We ran LC-ωPBE-D3(BJ)/SMD//B3LYP-D4 on Si–Si bond rupture in aqueous medium with OH⁻ as the etching species (silicon represented by the cluster Si(SiH3)2(OH)–SiH3) (no explicit water beyond the model, etchant concentration 1 mol·L⁻¹, associative mechanism) (remark: this method missed its lab check; the change with temperature is unreliable; with so few waters the barrier may be far off) and found that its log10 of the Eyring rate per bond in s⁻¹ (80 °C, 1 mol/L of etchant) is 3.5.
We ran PBE0-D3(BJ)/SMD//B3LYP-D4 on the reaction GeH3-OH + H2O (Ge–O cleavage, aq) (associative mechanism, in pure water, 3 extra water molecules treated explicitly) (remark: this method missed its lab check; the change with temperature is unreliable) and found that its log10 of the Eyring rate per bond in s⁻¹ (80 °C, in pure water) is -1.9 and its log10 of the Eyring rate per bond in s⁻¹ (160 °C, in pure water) is -0.6.
We ran ωB97M-V/C-PCM//B3LYP-D4 on acid hydrolysis of the Ge–O bond in the GeO2 cluster model Ge(OH)3-OGe(OH)3 by aqueous H3O⁺ (plus 4 explicit H2O, etchant conc. 1 M, proceeding associatively) (remark: this method missed its lab check; the change with temperature is unreliable; probably too high, as the hydronium must stay beside the bond) and found that its log10 of the Eyring rate per bond in s⁻¹ (80 °C, 1 mol/L of etchant) is 2.8 and its log10 of the Eyring rate per bond in s⁻¹ (160 °C, 1 mol/L of etchant) is 2.5.
We ran PBE0-D3(BJ)/SMD//B3LYP-D4 on the attack of H3PO4(aq) that breaks the Si–N bond of Si(OH)3-NHSiH3 (a cluster representing silicon nitride) (no explicit water beyond the model, etchant concentration 1 mol·L⁻¹, associative mechanism) (remark: this method missed its lab check; the change with temperature is unreliable; ωB97M-V's Si-N barriers are far below those from measured etch rates) and found that its log10 of the Eyring rate per bond in s⁻¹ (80 °C, 1 mol/L of etchant) is 7.5 and its log10 of the Eyring rate per bond in s⁻¹ (160 °C, 1 mol/L of etchant) is 6.8.
We ran PBE0-D3(BJ)/SMD//B3LYP-D4 on acid hydrolysis of the Si–Ge bond in the SiGe cluster model SiH(GeH3)(OH)-GeH3 by aqueous H3O⁺ (adduct-free direct pathway, 1 M etchant, 3 added explicit waters) (remark: this method missed its lab check; the change with temperature is unreliable; probably too high, as the hydronium must stay beside the bond; ωB97M-V's barriers for Ge and SiGe are far above those from measured etch rates) and found that its log10 of the Eyring rate per bond in s⁻¹ (80 °C, 1 mol/L of etchant) is -9.0 and its log10 of the Eyring rate per bond in s⁻¹ (160 °C, 1 mol/L of etchant) is -7.0.
We ran r2SCAN-D4/SMD//B3LYP-D4 on the aqueous cleavage of the Si-C bond of Si(OH)3-CH3 (a cluster model of a low-k organosilicate) by OH⁻ (1 further explicit water, etchant at 1 mol/L, associative path) (remark: this method missed its lab check; the change with temperature is unreliable; B3LYP-D4 and ωB97M-V disagree, so the saddle may be misplaced; with so few waters the barrier may be far off) and found that its log10 of the Eyring rate per bond in s⁻¹ (80 °C, 1 mol/L of etchant) is -3.8.
We ran ωB97M-V/C-PCM//B3LYP-D4 on the Ge-H bond cleavage of cluster GeH2(SiH3)-H (SiGe model) by HF2⁻(aq) with NH4⁺(aq) (3 additional explicit water molecules, 1 M preassociated etchant, direct pathway without adduct formation) (remark: this method missed its lab check; the change with temperature is unreliable; ωB97M-V's barriers for Ge and SiGe are far above those from measured etch rates) and found that its log10 of the Eyring rate per bond in s⁻¹ (80 °C, 1 mol/L of preassociated etchant) is -8.3.
We ran PBE0-D3(BJ)/SMD//B3LYP-D4 on aqueous Ga-O scission with F⁻ as the etching species (GaF2(H2O)-OGa(OH)2(H2O) cluster for Ga2O3) (extra explicit waters: 3, etchant: 1 M, path: new group binds to the metal first) (remark: this method missed its lab check; the change with temperature is unreliable; the metal has fewer neighbors than in many solids, so may react far more easily than its film; the metal may hold too few waters; ωB97M-V's barriers on metals are below measured ones; forms with a further bridge, which can be much lower, were left out) and found that its log10 of the Eyring rate per bond in s⁻¹ (80 °C, 1 mol/L of etchant) is 8.7.
We ran r2SCAN-D4/SMD//B3LYP-D4 on aqueous Si-O scission with HF2⁻ as the etching species (Si(OH)3-OSi(OH)2F cluster for SiO2) (plus 3 explicit H2O, etchant conc. 1 M, proceeding associatively) (remark: this method missed its lab check; the change with temperature is unreliable) and found that its log10 of the Eyring rate per bond in s⁻¹ (80 °C, 1 mol/L of etchant) is 4.7.
We ran ωB97M-V/SMD//B3LYP-D4 on HF-induced splitting of InCl2(H2O)-PH2 (InP model cluster) at its In–P bond under aqueous conditions (extra explicit waters: 3, etchant: 1 M, path: new group binds to the metal first) (remark: this method missed its lab check; the change with temperature is unreliable; the metal has fewer neighbors than in many solids, so may react far more easily than its film; the metal may hold too few waters; ωB97M-V's barriers on metals are below measured ones) and found that its log10 of the Eyring rate per bond in s⁻¹ (80 °C, 1 mol/L of etchant) is 2.3.
We ran ωB97M-V/C-PCM//B3LYP-D4 on the aqueous cleavage of the Ge-N bond of GeF3-NHGe(OH)3 (a cluster model of the oxidised surface of a nitride of Ge) by H2O2 (keeping its O-O bond) (3 further explicit waters, etchant at 1 mol/L, associative path) (remark: this method missed its lab check; the change with temperature is unreliable; rough, as its top isn't a saddle) and found that its log10 of the Eyring rate per bond in s⁻¹ (80 °C, 1 mol/L of etchant) is 5.2.
When OH⁻-mediated Si–Ge bond breaking with N(CH3)4⁺ participation in the SiGe model compound SiH(GeH3)2-GeH3 in water (3 more waters included explicitly, 1 mol dm⁻³ etchant with its components already associated, proceeds associatively) is calculated with PBE0-D3(BJ)/SMD//B3LYP-D4 (remark: this method missed its lab check; the change with temperature is unreliable; ωB97M-V's barriers for Ge and SiGe are far above those from measured etch rates), the log10 of the Eyring rate per bond in s⁻¹ (80 °C, 1 mol/L of preassociated etchant) is 3.5.
We ran r2SCAN-D4/SMD//B3LYP-D4 on the aqueous cleavage of the Ga-N bond of GaCl2(H2O)-NHGa(OH)2(H2O) (a cluster model of GaN) by H2O2 (keeping its O-O bond) (3 further explicit waters, etchant at 1 mol/L, a path on which the metal first binds the new group) (remark: this method missed its lab check; the change with temperature is unreliable; the metal has fewer neighbors than in many solids, so may react far more easily than its film; the metal may hold too few waters; ωB97M-V's barriers on metals are below measured ones; forms with a further bridge, which can be much lower, were left out) and found that its log10 of the Eyring rate per bond in s⁻¹ (80 °C, 1 mol/L of etchant) is 2.6.
We ran PBE0-D3(BJ)/SMD//B3LYP-D4 on the aqueous cleavage of the Si-O bond of SiF3-OAl(OH)3⁻ (a cluster model of a silicate of Al) by F⁻ (3 further explicit waters, etchant at 1 mol/L, associative path) (remark: this method missed its lab check; the change with temperature is unreliable; continuum solvation is poor at so high a charge; the metal has fewer neighbors than in many solids, so may react far more easily than its film; the metal may hold too few waters; forms with a further bridge, which can be much lower, were left out) and found that its log10 of the Eyring rate per bond in s⁻¹ (80 °C, 1 mol/L of etchant) is 3.2.
We ran LC-ωPBE-D3(BJ)/SMD//B3LYP-D4 on HF2⁻ attack on the Si-C bond of SiH-CH2 at one corner of cage Si4(CH2)6, the remaining corners capped with H, in water (cluster model of SiC) (adduct-free direct pathway, 1 M etchant, 3 added explicit waters) (remark: this method missed its lab check; the change with temperature is unreliable) and found that its log10 of the Eyring rate per bond in s⁻¹ (80 °C, 1 mol/L of etchant) is -14.5.
We ran ωB97M-V/C-PCM//B3LYP-D4 on Si–N bond cleavage by F⁻ in the silicon nitride cluster model SiF3-N(SiH3)2 in aqueous solution (plus 2 explicit H2O, etchant conc. 1 M, proceeding associatively) (remark: this method missed its lab check; the change with temperature is unreliable; ωB97M-V's Si-N barriers are far below those from measured etch rates) and found that its log10 of the Eyring rate per bond in s⁻¹ (80 °C, 1 mol/L of etchant) is 4.1.
When the aqueous cleavage of the Ta-O bond of TaO(OH)2-OTaO(OH)2 (a cluster model of Ta2O5) by HF (no further explicit waters, etchant at 1 mol/L, a path on which the metal first binds the new group) is calculated with PBE0-D3(BJ)/SMD//B3LYP-D4 (remark: this method missed its lab check; the change with temperature is unreliable; the metal has fewer neighbors than in many solids, so may react far more easily than its film; the metal may hold too few waters; ωB97M-V's barriers on metals are below measured ones; forms with a further bridge, which can be much lower, were left out), the log10 of the Eyring rate per bond in s⁻¹ (80 °C, 1 mol/L of etchant) is 3.4.
When the aqueous cleavage of the Si-O bond of SiF3-OSi(OH)3 (a cluster model of SiO2) by F⁻ (2 further explicit waters, etchant at 1 mol/L, associative path) is calculated with LC-ωPBE-D3(BJ)/SMD//B3LYP-D4 (remark: this method missed its lab check; the change with temperature is unreliable), the log10 of the Eyring rate per bond in s⁻¹ (80 °C, 1 mol/L of etchant) is 6.2.
When the hydrolysis of the Si-Si bond in SiH2(SiH3)-SiH3 (a cluster model of silicon) in aqueous solution (adduct-free direct route in pure H₂O, 6 explicit waters in addition to the reactants) is calculated with r2SCAN-D4/SMD//B3LYP-D4 (remark: this method missed its lab check; the change with temperature is unreliable), the log10 of the Eyring rate per bond in s⁻¹ (80 °C, in pure water) is -5.4 and the log10 of the Eyring rate per bond in s⁻¹ (160 °C, in pure water) is -3.5.
We ran PBE0-D3(BJ)/SMD//B3LYP-D4 on the aqueous cleavage of the Hf-O bond of Hf(OH)3-OSi(OH)3 (a cluster model of a silicate of Hf) by HCl (3 further explicit waters, etchant at 1 mol/L, its parts already together, a path on which the metal first binds the new group) (remark: this method missed its lab check; the change with temperature is unreliable; the metal has fewer neighbors than in many solids, so may react far more easily than its film; the metal may hold too few waters; ωB97M-V's barriers on metals are below measured ones; forms with a further bridge, which can be much lower, were left out) and found that its log10 of the Eyring rate per bond in s⁻¹ (80 °C, 1 mol/L of preassociated etchant) is 1.9.
We ran PBE0-D3(BJ)/SMD//B3LYP-D4 on H2SO4-induced splitting of Zr(OH)3-OZr(OH)3 (ZrO2 model cluster) at its Zr–O bond under aqueous conditions (via initial addition of the incoming ligand to the metal, 1 M etchant as a preformed complex, 3 added explicit waters) (remark: this method missed its lab check; the change with temperature is unreliable; the metal has fewer neighbors than in many solids, so may react far more easily than its film; the metal may hold too few waters; ωB97M-V's barriers on metals are below measured ones; forms with a further bridge, which can be much lower, were left out) and found that its log10 of the Eyring rate per bond in s⁻¹ (80 °C, 1 mol/L of preassociated etchant) is 6.1 and its log10 of the Eyring rate per bond in s⁻¹ (160 °C, 1 mol/L of preassociated etchant) is 7.3.
We ran DLPNO-CCSD(T)/CBS//B3LYP-D4 plus ωB97M-V/SMD solvation on Ge–Si bond oxidation in GeH2(SiH3)-SiH3 (SiGe cluster model) by aqueous H2O2 (2 additional explicit water molecules, 1 M etchant, stepwise oxidation) (remark: this method missed its lab check; the change with temperature is unreliable; ωB97M-V's barriers for Ge and SiGe are far above those from measured etch rates) and found that its log10 of the Eyring rate per bond in s⁻¹ (80 °C, 1 mol/L of etchant) is -9.7.
We ran r2SCAN-D4/SMD//B3LYP-D4 on the aqueous oxidation of the Si-H bond of Si(CH3)3-H (a cluster model of hydrogen-rich SiC or SiCO) by H2O2 (3 further explicit waters, etchant at 1 mol/L, one-step oxidation) (remark: this method missed its lab check; the change with temperature is unreliable; B3LYP-D4 and ωB97M-V disagree, so the saddle may be misplaced) and found that its log10 of the Eyring rate per bond in s⁻¹ (80 °C, 1 mol/L of etchant) is -1.8.
When aqueous Si-O scission with F⁻ as the etching species (Si(OSiH3)F2-OSiH3 cluster for SiO2) (1 further explicit water, etchant at 1 mol/L, associative path) is calculated with DLPNO-CCSD(T)/CBS//B3LYP-D4 plus ωB97M-V/SMD solvation (remark: this method missed its lab check; the change with temperature is unreliable; with so few waters the barrier may be far off), the log10 of the Eyring rate per bond in s⁻¹ (80 °C, 1 mol/L of etchant) is -1.5.
When the aqueous cleavage of the Hf-O bond of Hf(OH)3-OY(OH)2(H2O) (a cluster model of doped or mixed HfO2) by water (3 further explicit waters, in pure water, hydrolysis) is calculated with ωB97M-V/C-PCM//B3LYP-D4 (remark: this method missed its lab check; the change with temperature is unreliable; the metal has fewer neighbors than in many solids, so may react far more easily than its film; the metal may hold too few waters; ωB97M-V's barriers on metals are below measured ones; forms with a further bridge, which can be much lower, were left out), the log10 of the Eyring rate per bond in s⁻¹ (80 °C, in pure water) is 6.9 and the log10 of the Eyring rate per bond in s⁻¹ (160 °C, in pure water) is 8.2.
We ran LC-ωPBE-D3(BJ)/SMD//B3LYP-D4 on the aqueous cleavage of the W-O bond of WO2(OH)-OWO2OH (a cluster model of WO3) by Cl⁻ (3 further explicit waters, etchant at 1 mol/L, a path on which the metal first binds the new group) (remark: this method missed its lab check; the change with temperature is unreliable; rough, as its top isn't a saddle; the metal has fewer neighbors than in many solids, so may react far more easily than its film; the metal may hold too few waters; ωB97M-V's barriers on metals are below measured ones; forms with a further bridge, which can be much lower, were left out) and found that its log10 of the Eyring rate per bond in s⁻¹ (80 °C, 1 mol/L of etchant) is 6.3.
We ran LC-ωPBE-D3(BJ)/SMD//B3LYP-D4 on hydrolysis of the Si–N bond in the silicon nitride cluster model Si(OH)3-NHSiH3 by water in aqueous solution (no explicit water beyond the model, etchant concentration 1 mol·L⁻¹, direct mechanism, no adduct formed) (remark: this method missed its lab check; the change with temperature is unreliable; ωB97M-V's Si-N barriers are far below those from measured etch rates) and found that its log10 of the Eyring rate per bond in s⁻¹ (80 °C, in pure water) is -7.3 and its log10 of the Eyring rate per bond in s⁻¹ (160 °C, in pure water) is -4.3.
When Si–Si bond rupture in aqueous medium with OH⁻ as the etching species (silicon represented by the cluster SiH(SiH3)2–SiH3) (plus 2 explicit H2O, etchant conc. 1 M, proceeding associatively) is calculated with DLPNO-CCSD(T)/CBS//B3LYP-D4 plus ωB97M-V/SMD solvation (remark: this method missed its lab check; the change with temperature is unreliable), the log10 of the Eyring rate per bond in s⁻¹ (80 °C, 1 mol/L of etchant) is 3.6.
We ran PBE0-D3(BJ)/SMD//B3LYP-D4 on the aqueous cleavage of the Si-H bond of Si-H at a corner of a ten-atom cage cut from silicon and capped with H, as on a (111) face (a cluster model of silicon) by water (helped by NH3) (3 further explicit waters, etchant at 1 mol/L, associative path) (remark: this method missed its lab check; the change with temperature is unreliable) and found that its log10 of the Eyring rate per bond in s⁻¹ (80 °C, 1 mol/L of etchant) is -4.4.
When the aqueous cleavage of the Ga-O bond of Ga(OH)2(H2O)-OGa(OH)2(H2O) (a cluster model of Ga2O3) by H2SO4 (3 further explicit waters, etchant at 1 mol/L, its parts already together, a path on which the metal first binds the new group) is calculated with PBE0-D3(BJ)/SMD//B3LYP-D4 (remark: this method missed its lab check; the change with temperature is unreliable; the metal has fewer neighbors than in many solids, so may react far more easily than its film; the metal may hold too few waters; ωB97M-V's barriers on metals are below measured ones; forms with a further bridge, which can be much lower, were left out), the log10 of the Eyring rate per bond in s⁻¹ (80 °C, 1 mol/L of preassociated etchant) is 5.5 and the log10 of the Eyring rate per bond in s⁻¹ (160 °C, 1 mol/L of preassociated etchant) is 6.8.
We ran ωB97M-V/C-PCM//B3LYP-D4 on the aqueous cleavage of the In-O bond of In(OH)2(H2O)-OIn(OH)2(H2O) (a cluster model of In2O3) by HF with H3O⁺ (3 further explicit waters, etchant at 1 mol/L, its parts already together, a path on which the metal first binds the new group) (remark: this method missed its lab check; a structure keeps a stray imaginary mode; the metal has fewer neighbors than in many solids, so may react far more easily than its film; the metal may hold too few waters; ωB97M-V's barriers on metals are below measured ones; forms with a further bridge, which can be much lower, were left out) and found that its log10 of the Eyring rate per bond in s⁻¹ (25 °C, 1 mol/L of preassociated etchant) is 1.1.
When Ti–N bond cleavage in Ti(OH)3-NHTi(OH)3 (a cluster model of an oxidized titanium nitride surface) by NH3 in aqueous solution (extra explicit waters: 3, etchant: 1 M, path: new group binds to the metal first) is calculated with ωB97M-V/C-PCM//B3LYP-D4 (remark: this method missed its lab check; the change with temperature is unreliable; the metal has fewer neighbors than in many solids, so may react far more easily than its film; the metal may hold too few waters; ωB97M-V's barriers on metals are below measured ones; forms with a further bridge, which can be much lower, were left out), the log10 of the Eyring rate per bond in s⁻¹ (80 °C, 1 mol/L of etchant) is 9.7.